Computed values

When LuGeCl7 (P-3, trigonal) is calculated with DFT-r2SCAN, the ε_∞ (r2SCAN) is 2.32.